DFT results

MACE-MPA-0 (machine-learned potential) run on ZnCd3SSeTe2 in Pmm2 finished: shear modulus (Hill average) = 15.53 GPa, Young's modulus (Hill average) = 41.58 GPa, highest zone-centre vibration of the computed cell = 241.8 cm⁻¹, energy of mixing from Cd4SSeTe2 and Zn4SSeTe2 in the Pmm2 structure = 4.690 meV/atom, Poisson's ratio (Hill average) = 0.339, longitudinal speed of sound in a polycrystal = 3.491 km/s